With ωB97M-V/SMD//B3LYP-D4, we obtain for the rupture of the Si–O bond of the HSQ model compound SiH3–OSiH3 by the combined action of HF and H3O⁺ in aqueous media (extra explicit H2O: 3, etchant: 1 mol/L, preassociated, mechanism: associative) (remark: this method missed its lab check; no saddle was found, so a constrained structure stands in for it) a third-step (Si–O bond scission) transition-state electronic energy relative to the reactants at infinite separation of -23.3 kJ mol⁻¹. Calculations on the aqueous cleavage of the Sn-O bond of Sn(CH3)(OH)2-OSn(OH)2CH3 (a cluster model of a tin-oxo resist) by two HF (with 3 extra waters treated explicitly, 1 mol L⁻¹ preassembled etchant, metal first coordinates the incoming group) with ωB97M-V/SMD//B3LYP-D4 (remark: this method missed its lab check; no saddle was found, so a constrained structure stands in for it; includes the metal's uptake of water; the metal may hold too few waters; forms with a further bridge, which can be much lower, were left out) yield an electronic energy change from the separated reactants to the third transition state, in which a new Sn–F bond is formed of -99.7 kJ mol⁻¹. With ωB97M-V/SMD//B3LYP-D4, we obtain for the reaction in which aqueous H2O2 retains its O–O bond while splitting the Hf–N bond of a Hf(OH)3-NHHf(OH)3 cluster mimicking an oxidized hafnium nitride surface (plus 3 explicit H2O, etchant conc. 1 M, route beginning with attachment of the incoming group to the metal) (remark: this method missed its lab check; no saddle was found, so a constrained structure stands in for it; includes the metal's uptake of water; the metal may hold too few waters; forms with a further bridge, which can be much lower, were left out) a third-step (Hf–N bond scission) transition-state electronic energy relative to the reactants at infinite separation of -184.6 kJ mol⁻¹. With ωB97M-V/SMD//B3LYP-D4, we obtain for the cleavage of the Si–O bond by HF in water for the Si(OSiH3)(OH)2-OSiH3 cluster model of SiO2 (4 extra explicit H2O, [etchant] = 1 M, associative pathway) (remark: this method missed its lab check) a third-step (Si–O bond scission) transition-state electronic energy relative to the reactants at infinite separation of -33.6 kJ mol⁻¹ and an electronic energy of the product complex relative to the isolated reactants of -56.6 kJ mol⁻¹. Calculations on the cleavage of the In–Sb bond by HCl in water for the In(OH)2(H2O)-SbH2 cluster model of InSb (with 3 extra waters treated explicitly, 1 mol L⁻¹ preassembled etchant, metal first coordinates the incoming group) with ωB97M-V/SMD//B3LYP-D4 (remark: this method missed its lab check; the vibrations don't confirm a saddle; includes the metal's uptake of water; the metal may hold too few waters) yield a third-step (In–Sb bond scission) transition-state electronic energy relative to the reactants at infinite separation of -45.9 kJ mol⁻¹. Calculations on the H3O⁺-assisted cleavage of the Si–N bond of Si(NHSiH3)(OH)2-NHSiH3 (a Si3N4 model cluster) by HF in water (extra explicit H2O: 3, etchant: 1 mol/L, preassociated, mechanism: associative) with ωB97M-V/SMD//B3LYP-D4 (remark: this method missed its lab check; no saddle was found, so a constrained structure stands in for it) yield a third-step (Si–N bond scission) transition-state electronic energy relative to the reactants at infinite separation of -80.1 kJ mol⁻¹. With ωB97M-V/SMD//B3LYP-D4, we obtain for the oxidation of the Ge–Ge bond in the Ge model cluster GeF3-GeH3 by aqueous H2O2 (reactants plus 3 explicit H2O, etchant conc. 1 M, multistep oxidative route) (remark: this method missed its lab check; no saddle was found, so a constrained structure stands in for it) a ΔE‡_elec (separated reactants → TS3, Ge–O bond rupture with H transfer) of 1.2 kJ mol⁻¹. Calculations on the aqueous cleavage of the Si-O bond of Si(OH)3-OH by HF with HCl (extra explicit H2O: 3, etchant: 1 mol/L, preassociated, mechanism: associative) with ωB97M-V/SMD//B3LYP-D4 (remark: this method missed its lab check) yield a third-step (Si–O bond scission) transition-state electronic energy relative to the reactants at infinite separation of -63.2 kJ mol⁻¹ and an electronic energy of the product complex relative to the isolated reactants of -86.3 kJ mol⁻¹. Calculations on the aqueous cleavage of the Si-N bond of Si(NH2)3-NH2 (a cluster model of silicon nitride) by HO2⁻ (keeping its O-O bond) (3 extra explicit H2O, [etchant] = 1 M, associative pathway) with ωB97M-V/SMD//B3LYP-D4 (remark: this method missed its lab check) yield a third-step (Si–N bond scission) transition-state electronic energy relative to the reactants at infinite separation of -40.5 kJ mol⁻¹ and an electronic energy of the product complex relative to the isolated reactants of -94.2 kJ mol⁻¹. With ωB97M-V/SMD//B3LYP-D4, we obtain for hydrolytic Si–N scission by the acid H3O⁺(aq) in a Si(NH2)2F-NH2 cluster representing silicon nitride (3 extra explicit H2O, [etchant] = 1 M, associative pathway) (remark: this method missed its lab check) a third transition-state electronic energy for 2 hydrogen transfers, referenced to infinitely separated reactants of -97.5 kJ mol⁻¹, an E(adduct INT4) − E(separated reactants) of -173.4 kJ mol⁻¹, a fifth-intermediate (adduct) electronic energy referenced to the reactants at infinite separation of -146.7 kJ mol⁻¹, an electronic energy of the fifth transition state relative to the separated reactants (3 H transfers) of -126.9 kJ/mol, an electronic energy of the sixth intermediate relative to the separated reactants (adduct) of -222.2 kJ/mol and an electronic energy of the sixth transition state relative to the separated reactants (Si-N breaks) of -175.2 kJ/mol. Calculations on the combined attack of HF and H3O⁺ on B(OH)F–OSi(OH)3 with B–O bond rupture in water (molecular model of borosilicate glass) (extra explicit H2O: 3, etchant: 1 mol/L, preassociated, mechanism: associative) with ωB97M-V/SMD//B3LYP-D4 (remark: this method missed its lab check; no saddle was found, so a constrained structure stands in for it) yield a third-step (B–O bond scission) transition-state electronic energy relative to the reactants at infinite separation of -42.0 kJ mol⁻¹. With ωB97M-V/SMD//B3LYP-D4, we obtain for the cleavage of the In–As bond by HCl in water for the InCl2(H2O)-AsH2 cluster model of InAs (with 3 extra waters treated explicitly, 1 mol L⁻¹ preassembled etchant, metal first coordinates the incoming group) (remark: this method missed its lab check; the vibrations don't confirm a saddle; includes the metal's uptake of water; the metal may hold too few waters) a third-step (In–As bond scission) transition-state electronic energy relative to the reactants at infinite separation of -54.5 kJ mol⁻¹. With ωB97M-V/SMD//B3LYP-D4, we obtain for hydrolytic Si–N scission by the acid H3O⁺(aq) in a SiF3-NHSiH3 cluster representing silicon nitride (3 extra explicit H2O, [etchant] = 1 M, associative pathway) (remark: this method missed its lab check; no saddle was found, so a constrained structure stands in for it; probably too high, as the hydronium must stay beside the bond) a third-step (Si–N bond scission) transition-state electronic energy relative to the reactants at infinite separation of -32.3 kJ mol⁻¹. With ωB97M-V/SMD//B3LYP-D4, we obtain for the H3O⁺-assisted cleavage of the Si–N bond of Si(OH)F2-NHSiH3 (a Si3N4 model cluster) by HF in water (extra explicit H2O: 3, etchant: 1 mol/L, preassociated, mechanism: associative) (remark: this method missed its lab check; no saddle was found, so a constrained structure stands in for it) a third-step (Si–N bond scission) transition-state electronic energy relative to the reactants at infinite separation of -66.2 kJ mol⁻¹. Calculations on the aqueous cleavage of the Si-N bond of Si(NH2)(OH)2-NHSiH3 (a cluster model of silicon nitride) by HF with H3O⁺ (3 further explicit waters, etchant at 1 mol/L, its parts already together, associative path) with ωB97M-V/SMD//B3LYP-D4 (remark: this method missed its lab check; no saddle was found, so a constrained structure stands in for it) yield a third-step (Si–N bond scission) transition-state electronic energy relative to the reactants at infinite separation of -118.1 kJ mol⁻¹.